With PBEsol, we obtain for Au6CdMn (#12) an average distance from the Cd site to its 12 nearest neighbors of 2.909 angstrom.
With r2SCAN, we obtain for Pd4Cd5 (C2/m) an average distance from the Cd site to its 12 nearest neighbors of 2.918 angstrom.